bare Ru(0001), surface Ru atom (bonded to 9 Ru, and to N and Al of the adsorbate; 0.1 Å above the adsorbate-free surface's top heavy atom; one of 3 alike) beside intact adsorbed Al(NMe2)3, coverage 0.99 per nm²
functional: RPBE ΔSCF on r²SCAN+rVV10 geometries
remark: its lab check passed, but had no case like this
Ru 3d5/2 BE (vs. EF, one-point calibration to experiment): 279.79 eV
Ru 3d5/2 CLS relative to the substrate component: -0.21 eV

clean RuAl(110), surface Ru atom (bonded to 6 Al and 4 Ru, and to O and Ru of the adsorbate; 0.1 Å below the adsorbate-free surface's top heavy atom; one of 2 alike) beside reacted RuO4 (split into O2Ru (on Al and Ru) and 2 × O (on Al and Ru)), adsorbed at an areal density of 1.00/nm²
functional: RPBE ΔSCF on r²SCAN+rVV10 geometries
remark: its lab check passed, but had no case like this; its calibration, in a metal, may not carry over; other products may be lower
Ru 3d5/2 BE (vs. EF, one-point calibration to experiment): 279.03 eV